Simulation summary

Crystal; Symmetry; System; Functional; Remark; Result
tetragonal Pd5ScSi; P4/mmm, tetragonal; neutral native scandium interstitial (Sc(i)), supercell of 28 atoms; r2SCAN+SOC; -; DOS within ~0.4 eV of EF 0.172 states/eV per atom
tetragonal In5Nb2; P4/mbm, tetragonal; -; OFR2; -; DOS within ~0.4 eV of EF 0.441 states/eV per atom
tetragonal Au2Cu; I4/mmm, tetragonal; palladium at the gold position (Pd(Au)), 1/18 substitution; DFT (r2SCAN); doubtful: the cells may differ in a second way, such as a distortion that only some of them made, so their differences needn't come from the stated change; DOS within ~0.4 eV of EF 0.252 states/eV per atom
monoclinic Al4Au8Ca; C2/m, monoclinic; -; r2SCAN+SOC; -; DOS within ~0.4 eV of EF 0.294 states/eV per atom
orthorhombic AsIn4NP2; Pmm2, orthorhombic; sulfur at the nitrogen position (S(N)), 1/4 substitution; DFT (r2SCAN); -; DOS within ~0.4 eV of EF 0.108 states/eV per atom
tetragonal AlBCo4; I422, tetragonal; -; MS2; -; "DOS within ~0.4 eV of EF 0.661 states/eV per atom; degree of spin polarisation around EF -58.53 %; largest single-site spin moment (m_max) 1.485 μ_B"
trigonal Mo3S7TaTe; P3m1, trigonal; -; optB88-vdW; -; DOS within ~0.4 eV of EF 0.240 states/eV per atom
cubic AuCaSnY; F-43m, cubic; -; DFT (PBEsol); -; "DOS within ~0.4 eV of EF 0.428 states/eV per atom; Hill-averaged shear modulus GH 30.16 GPa; isotropic Young's modulus in the Voigt–Reuss–Hill (VRH) scheme 78.45 GPa; stiffness matrix element C11 97.07 GPa; stiffness matrix element C12 49.85 GPa; stiffness matrix element C44 35.52 GPa"
rhombohedral Al2CdGa6Pd6; R-3, rhombohedral; -; optPBE-vdW; doubtful; DOS within ~0.4 eV of EF 0.295 states/eV per atom
Ta2WSi2; P4/mbm; neutral Ta-on-W antisite, 30-atom cell; DFT (r2SCAN); -; DOS within ~0.4 eV of EF 0.499 states/eV per atom
GdPd2Ga2Si; Cmmm; -; DFT (PBEsol); -; "DOS within ~0.4 eV of EF 0.416 states/eV per atom; degree of spin polarisation around EF -30.34 %; Hill-averaged shear modulus GH 63.54 GPa; isotropic Young's modulus in the Voigt–Reuss–Hill (VRH) scheme 164.1 GPa; highest phonon frequency at q = 0 for the cell used in the calculation 345.3 cm^-1; largest single-site spin moment (m_max) 6.975 μ_B"
LaRh2GaGe; I4mm; neutral La vacancy, 25-atom cell; DFT (PBEsol); -; DOS within ~0.4 eV of EF 0.485 states/eV per atom